Calculated properties

gaseous Ti(NH2)2(NMe2)2, name: diamidobis(dimethylamido)titanium / binary-encounter-Bethe (BEB) theory on G0W0 levels//ωB97X-D3(BJ) (remark: not checked against measurements) / electron-impact ionization rate coefficient (Maxwellian electrons, kT = 2 eV) 1.2e-15 m³/s / electron-impact ionization rate coefficient (Maxwellian electrons, kT = 3 eV) 7.8e-15 m³/s / electron-impact ionization rate coefficient (Maxwellian electrons, kT = 5 eV) 4.4e-14 m³/s / electron-impact ionization rate coefficient (Maxwellian electrons, kT = 10 eV) 2.1e-13 m³/s
gaseous ZrCp(OH)2, name: (cyclopentadienyl)dihydroxozirconium / binary-encounter-Bethe (BEB) theory on G0W0 levels//ωB97X-D3(BJ) (remark: not checked against measurements) / electron-impact ionization rate coefficient (Maxwellian electrons, kT = 2 eV) 1.7e-15 m³/s / electron-impact ionization rate coefficient (Maxwellian electrons, kT = 3 eV) 8.3e-15 m³/s / electron-impact ionization rate coefficient (Maxwellian electrons, kT = 5 eV) 3.9e-14 m³/s / electron-impact ionization rate coefficient (Maxwellian electrons, kT = 10 eV) 1.7e-13 m³/s
gaseous AlCl3(PMe3), name: trichloro(trimethylphosphine)aluminium / binary-encounter-Bethe (BEB) theory on G0W0 levels//ωB97X-D3(BJ) (remark: not checked against measurements) / electron-impact ionization rate coefficient (Maxwellian electrons, kT = 2 eV) 5.3e-16 m³/s / electron-impact ionization rate coefficient (Maxwellian electrons, kT = 3 eV) 4.9e-15 m³/s / electron-impact ionization rate coefficient (Maxwellian electrons, kT = 5 eV) 3.5e-14 m³/s / electron-impact ionization rate coefficient (Maxwellian electrons, kT = 10 eV) 1.8e-13 m³/s
gaseous AlMe2(OSiH3), name: dimethyl(siloxo)aluminium / binary-encounter-Bethe (BEB) theory on G0W0 levels//ωB97X-D3(BJ) (remark: not checked against measurements) / electron-impact ionization rate coefficient (Maxwellian electrons, kT = 2 eV) 2.8e-16 m³/s / electron-impact ionization rate coefficient (Maxwellian electrons, kT = 3 eV) 2.7e-15 m³/s / electron-impact ionization rate coefficient (Maxwellian electrons, kT = 5 eV) 1.9e-14 m³/s / electron-impact ionization rate coefficient (Maxwellian electrons, kT = 10 eV) 1.1e-13 m³/s
gaseous IrO2H, name: hydridodioxoiridium / binary-encounter-Bethe (BEB) theory on G0W0 levels//ωB97X-D3(BJ) (remark: not checked against measurements) / electron-impact ionization rate coefficient (Maxwellian electrons, kT = 2 eV) 1.2e-16 m³/s / electron-impact ionization rate coefficient (Maxwellian electrons, kT = 3 eV) 1.2e-15 m³/s / electron-impact ionization rate coefficient (Maxwellian electrons, kT = 5 eV) 8.9e-15 m³/s / electron-impact ionization rate coefficient (Maxwellian electrons, kT = 10 eV) 5.2e-14 m³/s
gaseous Ta(NtBu)(NEt2), name: (tert-butylimido)(diethylamido)tantalum / binary-encounter-Bethe (BEB) theory on G0W0 levels//ωB97X-D3(BJ) (remark: not checked against measurements) / electron-impact ionization rate coefficient (Maxwellian electrons, kT = 2 eV) 3.1e-15 m³/s / electron-impact ionization rate coefficient (Maxwellian electrons, kT = 3 eV) 1.5e-14 m³/s / electron-impact ionization rate coefficient (Maxwellian electrons, kT = 5 eV) 6.7e-14 m³/s / electron-impact ionization rate coefficient (Maxwellian electrons, kT = 10 eV) 2.8e-13 m³/s
gaseous Cr(C6H6)(CO)3, name: (benzene)tricarbonylchromium / binary-encounter-Bethe (BEB) theory on Hartree-Fock orbitals with an ωB97M-V threshold (remark: not checked against measurements; its ionization threshold is unsure) / electron-impact ionization rate coefficient (Maxwellian electrons, kT = 2 eV) 1e-15 m³/s / electron-impact ionization rate coefficient (Maxwellian electrons, kT = 3 eV) 5.5e-15 m³/s / electron-impact ionization rate coefficient (Maxwellian electrons, kT = 5 eV) 2.9e-14 m³/s / electron-impact ionization rate coefficient (Maxwellian electrons, kT = 10 eV) 1.5e-13 m³/s
gaseous AlCl2(Me-amd), name: dichloro(N,N'-dimethylacetamidinato)aluminium / binary-encounter-Bethe (BEB) theory on G0W0 levels//ωB97X-D3(BJ) (remark: not checked against measurements) / electron-impact ionization rate coefficient (Maxwellian electrons, kT = 2 eV) 5.5e-16 m³/s / electron-impact ionization rate coefficient (Maxwellian electrons, kT = 3 eV) 4.7e-15 m³/s / electron-impact ionization rate coefficient (Maxwellian electrons, kT = 5 eV) 3.2e-14 m³/s / electron-impact ionization rate coefficient (Maxwellian electrons, kT = 10 eV) 1.7e-13 m³/s
gaseous SiEtF, name: ethylfluorosilicon / binary-encounter-Bethe (BEB) theory on G0W0 levels//ωB97X-D3(BJ) (remark: not checked against measurements) / electron-impact ionization rate coefficient (Maxwellian electrons, kT = 2 eV) 3.2e-16 m³/s / electron-impact ionization rate coefficient (Maxwellian electrons, kT = 3 eV) 2.3e-15 m³/s / electron-impact ionization rate coefficient (Maxwellian electrons, kT = 5 eV) 1.4e-14 m³/s / electron-impact ionization rate coefficient (Maxwellian electrons, kT = 10 eV) 7.1e-14 m³/s
gaseous InMe2(hfac), name: (hexafluoroacetylacetonato)dimethylindium / binary-encounter-Bethe (BEB) theory on G0W0 levels//ωB97X-D3(BJ) (remark: not checked against measurements) / electron-impact ionization rate coefficient (Maxwellian electrons, kT = 2 eV) 3.6e-16 m³/s / electron-impact ionization rate coefficient (Maxwellian electrons, kT = 3 eV) 3.3e-15 m³/s / electron-impact ionization rate coefficient (Maxwellian electrons, kT = 5 eV) 2.5e-14 m³/s / electron-impact ionization rate coefficient (Maxwellian electrons, kT = 10 eV) 1.5e-13 m³/s
gaseous LaCp2Br, name: bromobis(cyclopentadienyl)lanthanum / binary-encounter-Bethe (BEB) theory on Hartree-Fock orbitals with an ωB97M-V threshold (remark: not checked against measurements) / electron-impact ionization rate coefficient (Maxwellian electrons, kT = 2 eV) 1.4e-15 m³/s / electron-impact ionization rate coefficient (Maxwellian electrons, kT = 3 eV) 9.3e-15 m³/s / electron-impact ionization rate coefficient (Maxwellian electrons, kT = 5 eV) 5.1e-14 m³/s / electron-impact ionization rate coefficient (Maxwellian electrons, kT = 10 eV) 2.3e-13 m³/s
gaseous B(OH)3, name: trihydroxyborane / binary-encounter-Bethe (BEB) theory on G0W0 levels//ωB97X-D3(BJ) (remark: not checked against measurements) / electron-impact ionization rate coefficient (Maxwellian electrons, kT = 2 eV) 5.2e-17 m³/s / electron-impact ionization rate coefficient (Maxwellian electrons, kT = 3 eV) 6.5e-16 m³/s / electron-impact ionization rate coefficient (Maxwellian electrons, kT = 5 eV) 5.8e-15 m³/s / electron-impact ionization rate coefficient (Maxwellian electrons, kT = 10 eV) 3.9e-14 m³/s